## amorphous InGaZnO_x (In/Ga/Zn molar ratio 2/3/1), In atom (bonded to 5 O; to 6 O without the defect; 2.81 Å from the defect) at an O vacancy holding one H (charge -1; as H on metal; the missing O was bonded to 1 In, 2 Ga and 1 Zn; nearest metals Ga at 1.6 Å, Ga at 1.8 Å, Zn at 2.5 Å, In at 2.8 Å and Ga at 3.3 Å)
LAK on r2SCAN geometries results
remark: such values missed their lab check, which had only other elements; a learned potential made the glass; metals trap two of the electrons, and in HSE06 such forms are almost never as stable as charge +1
quadrupole coupling C_Q of ¹¹⁵In: 229 MHz

## O2 adsorbed on fluorinated bixbyite In2O3(111), with 10.1 F per nm², coverage 0.56 per nm², intact
r2SCAN+rVV10 results
remark: not checked against measurements; one of several forms of this termination
adsorption energy (negative if bound): -0.30 eV

## tetragonal HfSiO4 (space group I4_1/amd), Co_Hf, overall spin moment 3 μB when the defect charge is -2, 2 μB when it is -3
r²SCAN results
remark: from an extrapolated curve; such values missed their lab check
relaxation energy (charge -3, from the geometry of charge -2): 0.81 eV
Huang Rhys factor (charge -3, from the geometry of charge -2): 24

## HfO2/Si(001) stack, Si atom (bonded to 1 B at 2.04 Å and 3 Si at 2.35 to 2.37 Å; bonded to the added B; 1.8 Å into the Si from the interface) at a Si dangling bond (backed by two Si and one O) with B in place of the Si (charge 0; 1.1 Å into the Si from the interface) in a stack
PBEsol ΔSCF on HSE06 geometries results
remark: atoms' shifts narrowly missed their lab check; one small model of the interface; the frozen core made Si's shifts 12% too large in test molecules
core-level Si 2p binding-energy shift (relative to the same atom without the defect): -0.03 eV
initial-state part of the Si 2p shift (relative to the same atom without the defect): -0.04 eV
final-state (screening) part of the Si 2p shift (relative to the same atom without the defect): 0.01 eV

## amorphous carbon-doped silicon oxide (SiCOH) with a methyl/Si molar ratio of unity (represented by Si22C22O33H66), one Kr atom
transition-state theory on r2SCAN+rVV10 results
remark: not checked against measurements; the glass is a bond-switching model; uncertain by an order of magnitude or more; a real film may be far more permeable; in some cells the gas only turns or shifts at the saddle, or the top is approximate, as no saddle converged, or what the saddle joins is unconfirmed, or the barrier is only a lower bound for its path, or one of the path's saddles is unconfirmed, so the barrier may be too low
log10 of the permeability in mol/(m s Pa) (dilute gas, 25 °C, median over 5 cells): -19.7
log10 of the permeability in mol/(m s Pa) (dilute gas, 200 °C, median over 5 cells): -17.6
log10 of the permeability in mol/(m s Pa) (dilute gas, 400 °C, median over 5 cells): -16.5

## P21/c Hf0.5Zr0.5O2 co-doped with 6.25% La and 6.25% Gd on the cation sublattice, charge-compensated by vacancies on 3.12% of O sites, zero pressure, one Hf14Zr14La2Gd2O62 SQS
GGA-PBEsol results
remark: not checked against measurements
energy relative to the polar Pca21 phase: -16.5 meV per formula unit

## otherwise H-covered Si(110), band of the rock of SiH3 bonded to Si (mixed with the rock of SiH3 bonded to Ge; 2 modes per cell) at the reacting site after the step Si2H6(g) → SiH3* + SiH3* (at two bonded surface atoms (bare Si and bare Ge)), 1.3 nm² cell
r2SCAN+rVV10 results
remark: the product may have lower forms
harmonic wavenumber of the band's lowest mode: 526 cm-1
harmonic wavenumber of the band's highest mode: 531 cm-1

## rs-GaN with 4.17 cation% Cr, zero pressure, one Ga46Cr2N48 SQS
r²SCAN results
remark: the same calculation in HSE06 missed its lab check
computed band gap (counting any defect levels): 1.1 eV